Simulation summary

Compound  Space group  Theory  Formation energy [eV per atom]
Hf6O12(O2)  P-1  r²SCAN+rVV10  -3.42